formula	symmetry	theory	hole mass (harmonic mean over directions) [m_e]
PbSnTi2O6	P4/mmm	PBE	0.397
Ga₂N₅Sc₂Y	R3m	r2SCAN	0.687